Within DFT-LDA, IrKS₂ [R3m, rhombohedral] is found to have a V/N of 19.1 Å3/atom.

Cl₂CsI₂KPd [P2/m, monoclinic] was studied in DFT (PBEsol) (remark: doubtful: the cell and its end members may not have kept one structure), where its E_mix (ref. CsKPdCl₄ and CsKPdI₄, both Pmmm) equals 0.890 meV per atom.

AlCaPd [P4/nmm, tetragonal] was studied in WC, where its D(E) averaged from about 0.2 eV below to about 0.2 eV above E_F equals 0.570 states/eV per atom.

Au₂BaIn₂ [I4/mmm, tetragonal] was studied in hybrid DFT (HSE06), where its D(E) averaged from about 0.2 eV below to about 0.2 eV above E_F equals 0.480 states/eV per atom.